Calculated properties

| compound | symmetry | system | theory | result |
|---|---|---|---|---|
| Ga2AlN3(010) | Imm2, No. 44 | 19.1 Å slab | r2SCAN | CBM depth below vacuum 3.61 eV |
| LaYO3 (lanthanum yttrium oxide) | P-3m1, No. 164 | (11-20) slab, 5.7 Å slab | PBEsol | average nearest-neighbor distance 2.225 Å; film thickness t from the outermost nuclear positions 4.070 Å; min. internuclear distance 2.082 Å |
| AgCuS (silver copper sulfide) | Pnma, No. 62 | Cl_{S} center, 1 in every 8 substituted | PBEsol | ΔE_sub 0.60 eV |
| K2NiF4-type barium orthostannate(001) | - | 13.2 Å slab | HSE06@PBE | calculated smallest direct gap 4.149 eV |
| ErTaO4 (erbium tantalate) | I-4m2, No. 119 | (100) slab, 8.0 Å slab | PBEsol | maximum spin magnetic moment on a single atom 2.868 μ_B |
| TiSiC2 | R3m | - | r2SCAN | unit-cell edge length a 3.183 Å; c 16.03 Å |
| Al6As5P | P31m | - | PBE | static dielectric constant 11.4 |
| InGa3Al2N6 | Cm, No. 8 | - | r2SCAN | unit-cell edge length a 11.85 Å; b-axis length 3.208 Å; c 7.644 Å |